Simulation summary

Task: estimate the HISS result for O-deficient site (V_O) with added N close to the a-HfO$_2$/a-In$_2$O$_3$ interface (1.3 Å into the amorphous In2O3 from interface 1) (remark: one site in one model; the passivant doesn't stay bonded at the defect; the defect moves or rebonds away from this site; includes a wider rearrangement of the stack; an unsure charge correction; the same calculation in HSE06 missed its lab check).
Answer: defect level (+5/+4) above E$_V$ of a-In$_2$O$_3$ 1.96 eV